Simulation summary

LiTi2V2O6 [C2/m] by r2SCAN => average volume per atom 9.8 Å^3/atom
ZrTiAg [I4mm] by r2SCAN => ρ 7.14 g cm⁻³, formation energy ΔE_cp relative to the most competing phases 31 meV per atom, cohesive energy (E_coh) 4.47 eV per atom, electronic DOS g(E_F) 0.50 per eV per atom